## C<sub>12</sub>H<sub>10</sub>Cl<sub>2</sub>CuN<sub>2</sub>O<sub>5</sub> (space group P-1, #2)
r²SCAN+rVV10 results
mean Bader charge (N): -1.31 e
mean Bader charge (H): 0.34 e
mean Bader charge (Cu): 1.04 e
mean Bader charge (C): 0.47 e
mean Bader charge (O): -1.24 e
mean Bader charge (Cl): -0.63 e

## AuGeTe2 (space group Pmm2)
r²SCAN+rVV10 results
mean Bader charge (Au): -0.24 e
mean Bader charge (Ge): 0.39 e
mean Bader charge (Te): -0.08 e

## lanthanum iron tin oxide LaFe<sub>2</sub>SnO<sub>6</sub> (space group P1, #1)
r²SCAN+U results
mean Bader charge (La): 2.17 e
mean Bader charge (Fe): 1.67 e
mean Bader charge (Sn): 2.51 e
mean Bader charge (O): -1.33 e

## La3Rh2Zn2Si4 (space group Immm)
r2SCAN results
mean Bader charge (La): 1.56 e
mean Bader charge (Rh): -1.26 e
mean Bader charge (Zn): 0.01 e
mean Bader charge (Si): -0.54 e

## Y-Ti-Fe compound YTi<sub>3</sub>Fe<sub>8</sub> (space group R3m, #160)
r2SCAN results
mean Bader charge (Y): 1.44 e
mean Bader charge (Ti): 1.21 e
mean Bader charge (Fe): -0.63 e

## Br<sub>2</sub>Cl<sub>2</sub>CsGeTl (space group I4mm, #107)
r²SCAN+rVV10 results
mean Bader charge (Cs): 0.85 e
mean Bader charge (Tl): 0.75 e
mean Bader charge (Ge): 1.11 e
mean Bader charge (Br): -0.68 e
mean Bader charge (Cl): -0.68 e

## Ta4Ga2CN (space group P-3m1)
r2SCAN results
mean Bader charge (Ta): 1.21 e
mean Bader charge (Ga): -0.56 e
mean Bader charge (C): -1.96 e
mean Bader charge (N): -1.78 e

## Y2Pt6B (space group P-3m1)
r2SCAN results
mean Bader charge (Y): 1.84 e
mean Bader charge (Pt): -0.68 e
mean Bader charge (B): 0.42 e

## Mg-Zr-Ni-Pt compound MgZrNiPt (space group F-43m, #216)
r2SCAN results
mean Bader charge (Mg): 1.59 e
mean Bader charge (Zr): 1.67 e
mean Bader charge (Ni): -0.94 e
mean Bader charge (Pt): -2.32 e

## scandium magnesium iridium boride Sc<sub>2</sub>Mg<sub>2</sub>Ir<sub>4</sub>B (space group I4/mmm, #139)
r2SCAN results
mean Bader charge (Sc): 1.67 e
mean Bader charge (Mg): 1.60 e
mean Bader charge (Ir): -1.60 e
mean Bader charge (B): -0.13 e

## orthorhombic AgSr2N (space group Cmcm)
r2SCAN results
mean Bader charge (Sr): 1.36 e
mean Bader charge (Ag): -0.77 e
mean Bader charge (N): -1.95 e

## W-Mn-Ir compound W<sub>3</sub>MnIr<sub>4</sub> (space group I4/mmm, #139)
r2SCAN results
mean Bader charge (W): 0.95 e
mean Bader charge (Mn): 0.74 e
mean Bader charge (Ir): -0.90 e

## W-Ni-Ir compound WNi<sub>6</sub>Ir (space group Fmmm, #69)
r2SCAN results
mean Bader charge (W): 0.93 e
mean Bader charge (Ni): -0.04 e
mean Bader charge (Ir): -0.68 e

## La3Cu2Si4 (space group C2/m)
r2SCAN results
mean Bader charge (La): 1.49 e
mean Bader charge (Cu): -0.57 e
mean Bader charge (Si): -0.84 e

## CuEu<sub>2</sub>H<sub>4</sub>O<sub>12</sub>S<sub>2</sub> (space group P2<sub>1</sub>/c, #14)
r²SCAN+U results
mean Bader charge (Eu): 2.20 e
mean Bader charge (Cu): 1.26 e
mean Bader charge (H): 0.60 e
mean Bader charge (S): 4.08 e
mean Bader charge (O): -1.35 e

## SbOF3 (space group P42/mnm)
r²SCAN+rVV10 results
mean Bader charge (Sb): 3.33 e
mean Bader charge (O): -1.26 e
mean Bader charge (F): -0.69 e

## Yb(SeO3)Cl (space group Pnma)
r2SCAN results
mean Bader charge (Yb): 2.22 e
mean Bader charge (Se): 2.14 e
mean Bader charge (Cl): -0.75 e
mean Bader charge (O): -1.20 e

## Ti-Co-Pd compound Ti<sub>6</sub>Co<sub>5</sub>Pd (space group Immm, #71)
r2SCAN results
mean Bader charge (Ti): 1.33 e
mean Bader charge (Co): -1.26 e
mean Bader charge (Pd): -1.67 e

## potassium lithium manganese oxide K<sub>11</sub>LiMn<sub>4</sub>O<sub>16</sub> (space group I-42m, #121)
r²SCAN+U results
mean Bader charge (K): 0.85 e
mean Bader charge (Li): 0.90 e
mean Bader charge (Mn): 1.93 e
mean Bader charge (O): -1.13 e

## hafnium nickel palladium arsenide Hf<sub>3</sub>Ni<sub>3</sub>PdAs<sub>4</sub> (space group Pm, #6)
r2SCAN results
mean Bader charge (Hf): 1.67 e
mean Bader charge (Ni): -0.18 e
mean Bader charge (Pd): -0.51 e
mean Bader charge (As): -0.99 e

## magnesium iridium arsenide MgIrAs (space group P-62m, #189)
r2SCAN results
mean Bader charge (Mg): 1.68 e
mean Bader charge (Ir): -0.89 e
mean Bader charge (As): -0.79 e

## La-Co-Zn compound La<sub>4</sub>CoZn (space group F-43m, #216)
r2SCAN results
mean Bader charge (La): 0.67 e
mean Bader charge (Co): -1.60 e
mean Bader charge (Zn): -1.04 e

## scandium tellurate (space group P321, #150)
r2SCAN results
mean Bader charge (Sc): 2.17 e
mean Bader charge (Te): 3.48 e
mean Bader charge (O): -1.30 e

## Hf-Ta-Pd compound Hf<sub>2</sub>Ta<sub>2</sub>Pd (space group I4/mmm, #139)
r2SCAN results
mean Bader charge (Hf): 1.12 e
mean Bader charge (Ta): -0.36 e
mean Bader charge (Pd): -1.51 e